Simulation summary

[LAK on r²SCAN geometries] a-InGaZnO4 (low density, 5.24 g/cc), O atom (bonded to 1 In, 1 Ga and 1 Zn; 3.96 Å from the defect) at an O vacancy holding one H (charge +1; as H on metal; the missing O was bonded to 1 In, 1 Ga and 1 Zn; nearest metals Zn at 1.8 Å, In at 2.0 Å, Ga at 2.8 Å, Zn at 3.0 Å and Zn at 3.3 Å) (remark: such values missed their lab check; a learned potential made the glass; the structure isn't a minimum in HSE06): C_Q(¹⁷O) = 3.49 MHz
[ωB97M-V/C-PCM//B3LYP-D4] the aqueous reaction HCl + Si(OH)3(NH2) → NH3 + SiCl(OH)3, undissociated molecules at 1 mol/L in pure water, no explicit solvent (remark: checked against only a few measurements): free energy of reaction ΔG_r (T = 25 °C) = -34.8 kJ mol⁻¹
[r²SCAN on HSE06 geometries] m-O2Zr, C(O)-V(O) pair, charge +1, spin 1/2, on the O site with 4 Zr at a mean 2.21 Å and the O site with 3 Zr at a mean 2.09 Å, about C1 symmetry, nucleus: O with 4 Zr at 2.14 to 2.34 Å, 2.67 Å from the atom with the most spin (remark: this charge is never the stable one; in a test radical the isotropic part was over 25% off the all-electron value): Fermi contact hyperfine coupling a_iso of ¹⁷O = -30.2 MHz, ¹⁷O dipolar hyperfine coupling T (A∥ = a_iso + 2T) = -10.4 MHz
[r²SCAN ΔSCF on r²SCAN+rVV10 geometries] Ir(111) with a quarter monolayer of O adsorbed at fcc hollows in a (2×2) pattern, O atom (bonded to H and C, and to Ir of the surface) of intact adsorbed hexafluoroacetylacetone (enol), coverage = 0.98/nm2 (remark: not checked against measurements; a bond of the surface opens): core-level O 1s binding-energy shift (relative to O bonded to H and C in gaseous Hhfac, after adding the adsorbate-free surface's work function) = -2.08 eV, initial-state part of the O 1s shift (relative to O bonded to H and C in gaseous Hhfac, after adding the adsorbate-free surface's work function) = 0.71 eV, final-state (screening) part of the O 1s shift (relative to O bonded to H and C in gaseous Hhfac, after adding the adsorbate-free surface's work function) = -2.79 eV
[rev-vdW-DF2] the reaction Al(CH2CHCH2)I* → Al(CH2CHCH2)* + I* on Al/Ir-terminated IrAl(110) (remark: this method puts whole depositions too far uphill): energy of reaction with all species adsorbed separately = -0.04 eV
[ωB97M-V//r²SCAN+rVV10 with a CCSD(T) cluster correction] (101) surface of α-cristobalite SiO2 bearing 2.4 trimethylsiloxy and 2.4 OH groups per nm², etch step (*O)Si(CH3)3 + COF2(g) → (*O)SiF(CH3)2 + CH3(COF)(g) (COF2 replacing CH3), in-plane supercell area: 1.63 nm2 (remark: r2SCAN+rVV10 missed its lab check on barriers; the saddle may be that of another motion): activation energy from the adsorbed state = 1.89 eV, transition-state energy relative to the separated reactants = 1.53 eV, reverse reaction barrier with the products still adsorbed = 4.17 eV, E_a,overall (largest rise from any state to a later one, incl. desorption) = 1.89 eV
[transition-state theory on ωB97M-V//r²SCAN+rVV10] a-HfO2 (6.7 OH/nm²), reaction Mo(CO)6 → Mo(CO)5* + CO, cell footprint 1.19 nm², gas pressure set to 10 Pa (remark: r2SCAN+rVV10 missed its lab check on sticking probabilities; one patch of a glass that a learned potential made): common logarithm of the net per-site reaction rate in s⁻¹ at 150 °C, competition from other reactions ignored = -5.2, common logarithm of the net per-site reaction rate in s⁻¹ at 250 °C, competition from other reactions ignored = -4.2, common logarithm of the net per-site reaction rate in s⁻¹ at 350 °C, competition from other reactions ignored = -3.6, common logarithm of the net per-site reaction rate in s⁻¹ at 450 °C, competition from other reactions ignored = -3.1
[PBEsol ΔSCF on r²SCAN+rVV10 geometries] TaN(100) (cubic, clean, distorted), C atom (in CH3; bonded to 3 H, and to Ta of the surface; one of 2 alike) of reacted InMe3 (split into CH3In (on Ta) and 2 × CH3 (on Ta)), coverage = 0.65/nm2 (remark: not checked against measurements; the thin slab distorts; the surface is metastable, as it has a lower form; the slab is probably too thin, so it may be 0.4 eV off; other products may be lower): C 1s core-level shift relative to C bonded to 3 H and In in gas-phase InMe3, with the work function of the adsorbate-free surface added = -2.29 eV
[DFT-r2SCAN] a-InGaZnO (In:Ga:Zn = 3:1:2), O atom (bonded to 2 In, 1 Ga and 1 Zn; 3.38 Å from the defect) at interstitial H (charge -1; as H on metal; nearest metals Ga at 1.8 Å, In at 1.8 Å, Zn at 2.9 Å, In at 3.0 Å and In at 3.3 Å) (remark: not checked against measurements; a learned potential made the glass; usually not the lowest form at this charge; without the cell's charged background, about 0.2 eV higher per unit of positive charge; with the core hole its sign may differ): O 1s binding energy shift in the initial-state approximation, relative to the O mean in the pristine film = 0.17 eV, initial-state contribution to the O 1s binding energy shift, referenced to the same atom with no defect present = -0.29 eV
[DFT-HSE06] NbOsTe4 (Pmn21), r2SCAN structure, axes a < b < c (remark: without dispersion, so weakly bound layers or chains may lie too far apart): Sharvin conductance per unit area through the (111) plane = 0.198 ×10¹⁵ S/m²
[r²SCAN molecular dynamics] bare Pt(111) slab, one impact of a neutral 4 eV Xe atom, 45° off-normal incidence, aimed along a line 1.71 Å from one top-layer Pt atom and 0.47 Å from another, substrate temperature 0 K, depths relative to the highest substrate atom, negative above it (remark: one trajectory, not a mean): kinetic energy (KE) of the bombarding particle after 1.3 fs = 4.06 eV, kinetic energy (KE) of the bombarding particle after 27.2 fs = 4.09 eV, kinetic energy (KE) of the bombarding particle after 53.7 fs = 4.11 eV, kinetic energy (KE) of the bombarding particle after 80.2 fs = 4.04 eV, kinetic energy (KE) of the bombarding particle after 107.2 fs = 3.71 eV, kinetic energy (KE) of the bombarding particle after 136.2 fs = 2.55 eV
[ωB97M-V//ωB97X-D3(BJ)] gas-phase dissociative electron attachment e⁻ + SnMe(CF3) → Sn(CF3)⁻ + CH3 (remark: not checked against measurements): minimum energy thermochemically required for the reaction at 0 K = 0.80 eV
[HISS] O_i defect in amorphous In-Ga-Zn oxide, cation ratio In:Ga:Zn = 1:3:2, at a site where it rests at charge 0 as a peroxide ion, with O bonded to Ga at 1.87 Å, Zn at 2.07 Å, and O bonded to In at 2.19 Å, In at 2.25 Å, Fermi level at the conduction band minimum, against ½O2 (remark: a learned potential made the glass; not checked against measurements, and a related check on crystals missed; one site in one model): formation energy in charge state 0 = 0.89 eV, formation energy in charge state -2 = -2.24 eV
[r²SCAN+rVV10] Ru(0001)-(2×2) with 0.25 ML of O in hcp sites, Cl atom (bonded to Si; one of 3 alike) of intact adsorbed Si2Cl6, coverage = 0.99/nm2 (remark: at best metastable, as a reacted form is lower): d(Cl–Si) = 2.04 Å, height above the topmost non-hydrogen atom of the adsorbate-free surface = 3.5 Å
[r²SCAN ΔSCF on r²SCAN+rVV10 geometries] clean (110) surface of tungsten, C atom (in C4H10Ga; bonded to 2 H, C and Ga) of reacted GaEt3 (split into C4H10Ga (on W) and C2H5 (on W)), coverage = 0.88/nm2 (remark: its lab check passed, but had no case like this; other products may be lower): C 1s core-level binding energy relative to E_F (calibrated against one experimental peak) = 283.62 eV
[RPBE//PBE0-D3(BJ)] the gas-phase reaction Mo2O2F8 → 2 MoOF4 (remark: not checked against measurements): Δ_dissH(298 K) = -8.5 kJ mol⁻¹
[HSE06 + transition-state theory with a kT/h prefactor] O vacancy in the vicinity of the a-InGaZnO4/a-SiO2 interface (model no. 2), 6.6 Å into the amorphous InGaZnO4 from interface 1, total charge +2, reaction: H in the O vacancy + H on a nearby anion → the vacancy + H2 (remark: one path at one site in one model; the reactants have a lower arrangement; not checked against measurements): log10(k_forward [s⁻¹]), ZPE included, at 125 °C = -4.2, log10(k_forward [s⁻¹]), ZPE included, at 400 °C = 3.0
[ωB97M-V/SMD//B3LYP-D4 with no outer waters] the aqueous conversion of [CoCl6]³⁻ (octahedral, singlet) to [CoCl6]³⁻ (octahedral, quintet) (remark: not checked against measurements; a closed shell was kept, though an open one is lower): change in standard Gibbs free energy at 25 °C = 2.1 kJ mol⁻¹
[DFT-HSE06] O vacancy in the vicinity of the a-InGaZnO4/a-HfO2 interface, d = 4.4 Å from interface 2 into a-HfO2, local coordination 3 × Hf (remark: one site in one model): net spin magnetic moment in charge state +2 = 0.00 Bohr magnetons, d_min(Hf–Hf) across the vacancy, q = +2 = 3.51 Å
[transition-state theory on RPBE//r²SCAN+rVV10] H-covered 4H-SiC(0001) with one adatom bound to each topmost Si, etch step (*C)2SiF2 + HF(g) → (*C)SiF3 + *CH (HF breaking the Si-C back bond; once the site has reacted with 1 HF), lateral cell size: 0.98 nm² (remark: r2SCAN+rVV10 missed its lab check on barriers; on the hexagonally stacked one of this polytype's two terraces): common logarithm of the rate in s⁻¹ per empty site for crossing the barrier from the gas at 1 Torr and 25 °C = -36.8, common logarithm of the rate in s⁻¹ per empty site for crossing the barrier from the gas at 1 Torr and 250 °C = -19.9, common logarithm of the rate in s⁻¹ per empty site for crossing the barrier from the gas at 1 Torr and 600 °C = -10.9
[binary-encounter-Bethe (BEB) theory on Hartree-Fock orbitals with an ωB97M-V threshold] gaseous Rh(C2H4)2, name: bis(ethylene)rhodium (remark: not checked against measurements; Hartree-Fock's electronic state may differ from DFT's): rate coefficient for ionization by electron impact (Maxwell–Boltzmann distribution, k_BT_e = 2 eV) = 9e-16 m³/s, rate coefficient for ionization by electron impact (Maxwell–Boltzmann distribution, k_BT_e = 3 eV) = 5.5e-15 m³/s, rate coefficient for ionization by electron impact (Maxwell–Boltzmann distribution, k_BT_e = 5 eV) = 2.9e-14 m³/s, rate coefficient for ionization by electron impact (Maxwell–Boltzmann distribution, k_BT_e = 10 eV) = 1.3e-13 m³/s
[r²SCAN+rVV10] wz-GaN with a cation-site Y concentration of 33.3%, (0001) film, +2% epitaxial strain, one Ga32Y16N48 SQS supercell (remark: not checked against measurements): square of the thickness-mode electromechanical coupling factor k_t = 13.5 %
[r²SCAN molecular dynamics] 1L-MoS2, one impact of a neutral 15 eV Ar atom, incident along the normal, on a line that passes 1.44 Å from S at the top and 1.89 Å from S at the top, slab at 0 K (remark: one trajectory, not a mean): final kinetic energy E_k of the atoms left behind after a 187 fs simulation = 4.57 eV, final potential energy gain after 187 fs = 4.52 eV, energy extracted by the damping forces emulating the rest of the solid over the whole 187 fs run = 0.23 eV
[r²SCAN-D4//ωB97X-D3(BJ)] reactant-side complex (gas-phase silylation, ScBr3 + SiH4 → Sc(SiH3)Br2 + HBr), singlet state (remark: not checked against measurements): enthalpy minus the summed enthalpies of the isolated reactants, all at 298 K = -40.6 kJ mol⁻¹
[RPBE//rev-vdW-DF2] O3* → O2* + O* on Ni(111) (remark: a stray imaginary mode, so a lower structure may lie near; it probably has a faster way to split; no saddle, as the path falls straight to the products): barrier along the proposed path, relative to the adsorbed reactant = 0.25 eV
[r²SCAN + Boltzmann transport with a constant mean free path] LuZn2 (Imma), r2SCAN structure, axes a < b < c (remark: this method missed its lab check; the bands' parts of the mean Hall coefficient nearly cancel, so unequal scattering could change even its sign): initial slope dρ_H/dB of the ordinary Hall resistivity for B ∥ a at 295 K (negative if electron-like) = -2.19 ×10⁻¹⁰ m³/C, low-field ordinary Hall constant at 295 K for a field applied along the b direction (positive if hole-like) = 3.49 ×10⁻¹⁰ m³/C, ordinary part of the weak-field Hall coefficient at 295 K for H//c (R_H < 0 if electron-like) = 1.67 ×10⁻¹⁰ m³/C, directional mean of the ordinary Hall coefficient for ω_cτ ≪ 1 at 295 K (R_H < 0 for electrons) = 0.990 ×10⁻¹⁰ m³/C
[harmonic transition-state theory on optB88-vdW//rev-vdW-DF2] SiH2CH3 dissociation into CH3 and SiH2 on the Si-terminated (011) surface of MnP-type RhSi (lattice axes b < a < c) (remark: the same calculation in rev-vdW-DF2 missed its lab check on barriers): log10 k_f(200 °C) in s⁻¹ = 4.3, log10 k_f(300 °C) in s⁻¹ = 5.8, log10 k_f(400 °C) in s⁻¹ = 6.8, lg(k_rev/s⁻¹) at 300 °C, site-normalised, unit coverages = 3.9
[DFT-r2SCAN] amorphous In-Ga-Zn oxide (In:Ga:Zn = 1:1:2), O atom (bonded to 1 In, 1 Ga and 2 Zn; 2.92 Å from the defect) at an O vacancy (charge +2; the missing O was bonded to 1 Ga and 2 Zn; nearest metals Zn at 2.4 Å, Zn at 2.5 Å, Ga at 3.0 Å, Zn at 3.6 Å and Zn at 3.6 Å) (remark: not checked against measurements; a learned potential made the glass; without the cell's charged background, about 0.2 eV higher per unit of positive charge; with the core hole its sign may differ): O 1s binding energy shift in the initial-state approximation, relative to the O mean in the pristine film = -0.05 eV, initial-state contribution to the O 1s binding energy shift, referenced to the same atom with no defect present = 0.46 eV
[harmonic transition-state theory on optB88-vdW//rev-vdW-DF2] *SiF2I → *SiF2 + *I on TaSi2(10-12) (Si-terminated) (remark: the same calculation in rev-vdW-DF2 missed its lab check on barriers): log10 k_f(200 °C) in s⁻¹ = 11.1, log10 k_f(300 °C) in s⁻¹ = 11.4, log10 k_f(400 °C) in s⁻¹ = 11.6
[r²SCAN+rVV10//rev-vdW-DF2] PH3 adsorbed on Rh(211) (remark: the same calculation in rev-vdW-DF2 missed its lab check; the slab's lower magnetic state isn't used): binding energy to the surface (negative if bound) = -1.95 eV
[rev-vdW-DF2//r²SCAN+rVV10] AlN(0001) with a mixed termination of 75% Al–NH2 and 25% Al–NH3, after F replaces 1.0 × 10¹⁴ NH2 per cm², reaction NH2(surface) + HF(g) → F(surface) + NH3(g), in-plane supercell area: 1.00 nm2 (remark: not checked against measurements; the polar slab has an unscreened field): mean ΔE_rxn from zero up to this coverage = -1.66 eV
[transition-state theory on rev-vdW-DF2//r²SCAN+rVV10] a-Al2O3 (7.2 OH/nm²), reaction Mo(cht)(CO)3 → Mo(cht)(CO)2* + CO (Mo(cht)(CO)3 = tricarbonyl(cycloheptatriene)molybdenum) at a full inhibitor layer of acetic acid (bound by AcOH + OH* → C2H3O2* + H2O; 5.4 per nm²), cell footprint 1.11 nm², gas pressure set to 10 Pa (remark: not checked against measurements; a surface atom is drawn up, over an unknown barrier; from a constrained structure, not a true saddle; one patch of a glass that a learned potential made; the final products' energy is unknown; the reference layer relaxed to a lower form; the slab has a lower form; with estimated vibrations): common logarithm of the net per-site reaction rate in s⁻¹ at 150 °C, competition from other reactions ignored = -41.1, common logarithm of the net per-site reaction rate in s⁻¹ at 250 °C, competition from other reactions ignored = -33.7, common logarithm of the net per-site reaction rate in s⁻¹ at 350 °C, competition from other reactions ignored = -28.6